Calculated properties

Formula & Space group & Case & Method & Remark & Result \\
\hline
MnP-type NiSi & Pnma & (001) surface, 13.8 Å film & DFT-LDA & doubtful: it includes the strain energy of another functional's geometry & specific surface energy 2.25 J/m2 \\
hexagonal Cu3Sn & P63/mmc & Ca on the Sn site (CaSn), 1 out of 6 & r2SCAN meta-GGA & - & lattice constant a 5.622 Å; lattice parameter c 4.226 Å; doped-site bond distance d_avg, averaged over the 12 nearest neighbours 2.905 Å; atomic volume change ΔΩ/Ω0 3.003 % \\
Y3Sn7 & Cmmm & - & SevenNet-0 (machine-learned potential) & - & enthalpy of formation -0.56 eV atom⁻¹ \\
monoclinic Ti4GaGe7 & C2 & Al on the Ge site (AlGe) (site 1 of 5), 1 out of 28 & DFT (PBEsol) & - & substitution energy E_sub 0.12 eV \\